## Sr$_{4}$HgPb$_{2}$(0001) in R-3m, t$_{film}$ = 9.2 Å
DFT (r2SCAN) results
surface formation energy: 0.38 J m-2

## NiO in R-3m
AK13 results
largest local magnetic moment (spin contribution): 1.519 μB
observed: ordered moment 1.8 μB (NaCl type, rhombohedrally distorted, for Ni)

## TaSn$_{2}$S$_{3}$Se$_{3}$ in P3m1
r2SCAN+D3(BJ) results
density of states within about 0.4 eV of the Fermi energy: 0.240 states/eV per atom

## La$_{2}$MoO$_{6}$ in I4$_{1}$/acd, ruthenium replacing molybdenum (RuMo), 1 of 4 replaced
DFT (PBEsol) results
net spin magnetisation per cell: 2 μB
largest local magnetic moment (spin contribution): 0.846 μB

## MgRh3In2 in P-3m1, Pb substituting for In, 1 in 12
hybrid DFT (HSE06) results
density of states within about 0.4 eV of the Fermi energy: 0.205 states/eV per atom

## hexagonal GaTe in P6$_{3}$/mmc, cobalt replacing tellurium (CoTe), 1 of 16 replaced
HSE06+D3(BJ) results
remark: doubtful: it includes the strain energy of another functional's geometry
substitutional energy: 3.20 eV

## Co$_{3}$Cu(11-20) in R-3m, t$_{film}$ = 4.9 Å
HISS results
remark: doubtful: the cells may be in different spin or electronic states, so their differences needn't come from the stated change
workfunction: 4.41 eV

## MgCdZnO$_{3}$ in C2/m, silver replacing magnesium (AgMg), 1 of 6 replaced
DFT (r2SCAN) results
calculated largest eigenvalue gap in the neighborhood of the Fermi level: 0.459 eV
calculated ε(lowest unoccupied) − ε(highest occupied): 0.319 eV

## In$_{3}$Ga$_{2}$Al$_{3}$P$_{8}$ in Cm, thallium replacing indium (TlIn) (site 2 of 3), 1 of 6 replaced
DFT (PBEsol) results
remark: doubtful: it relaxed to a cell whose proportions differ from the given one's by over 8%
substitutional energy: 0.91 eV

## Y$_{3}$Co(100) in Pnma, t$_{film}$ = 3.4 Å
DFT (r2SCAN) results
calculated energy band gap: 0.00 eV
observed: bulk Y3Co (Pnma): band gap 0 eV (a metal, no gap)

## V$_{4}$WRu(100) in Cmmm, t$_{film}$ = 6.3 Å
DFT (r2SCAN) results
mean NN distance: 2.556 Å
slab thickness between the outermost nuclei: 4.229 Å
minimum nearest-neighbour distance: 2.516 Å

## Sn$_{2}$TeSe$_{6}$ in C2/m, 2D slab, 1L
r2SCAN+D3(BJ) results
electron affinity (EA): 5.03 eV

## Zr$_{3}$CoNi$_{2}$Al$_{3}$ in P-62m
MS-B86bl results
remark: doubtful: it includes the strain energy of another functional's geometry
ΔE$_{f}$: -0.62 eV/atom

## GaAl$_{5}$As$_{3}$Sb$_{3}$ in Cm, neutral antimony vacancy (VSb) (site 3 of 3), 24-atom host supercell
DFT (r2SCAN) results
mean radial displacement of the defect's first coordination shell (positive outward): -0.185 Å
maximum atomic displacement in the host lattice: 0.557 Å

## RbCrCl3 in C2/c, Bi substituting for Cr (site 2 of 2), 1 in 8
DFT (r2SCAN) results
remark: not the ground state
largest local magnetic moment (spin contribution): 3.578 μB

## Ga$_{2}$S$_{2}$Te in I4$_{1}$md, tin replacing tellurium (SnTe), 1 of 6 replaced
HISS results
calculated ε(lowest unoccupied) − ε(highest occupied): 1.375 eV

## Y$_{4}$Bi$_{3}$ in I-43d, neutral bismuth interstitial (Bi$_\text{i}$), Y-rich limit, 28-atom supercell
DFT (LDA) results
remark: doubtful: it includes the strain energy of another functional's geometry
formation energy E$_{f}$: 4.23 eV

## ScIn3Al4N8 in P3m1, Cd substituting for Al (site 2 of 4), 8.33% Cd
DFT (r2SCAN) results
unit-cell edge length a: 3.336 Å
c lattice constant: 21.65 Å
average bond length at the dopant site (4 nearest neighbors): 2.282 Å
relative variation of the volume per atom: 1.778 %

## Ba$_{3}$SrTa$_{2}$O$_{9}$ in P-3m1, carbon replacing oxygen (CO) (6-fold site), 3.7% C doping
DFT (r2SCAN) results
remark: doubtful: differences from other cells or methods may come from unequal k-meshes, smearings or other settings
largest local magnetic moment (spin contribution): 1.200 μB

## Mg3RuO6 in R-3, Mn substituting for Ru (site 2 of 2), 1 in 4
hybrid DFT (HSE06) results
remark: doubtful: the average over energy may be far from the value at the Fermi level itself, and can even change the other way
density of states within about 0.4 eV of the Fermi energy: 0.135 states/eV per atom

## Ca2Pd4PAs3 in P-4m2, neutral B interstitial, 40-atom cell
optB88-vdW results
density of states within about 0.4 eV of the Fermi energy: 0.381 states/eV per atom

## Sc$_{4}$ZrAg$_{5}$(110) in P4/mmm, t$_{film}$ = 9.5 Å
DFT (PBEsol) results
calculated energy band gap: 0.00 eV

## In2BSb3 in I-4m2, (100) surface, 6.4 Å film
HSEsol results
remark: doubtful
workfunction: 4.69 eV

## La2PdAgSb4 in P-4m2
hybrid DFT (HSE06) results
density of states within about 0.4 eV of the Fermi energy: 0.409 states/eV per atom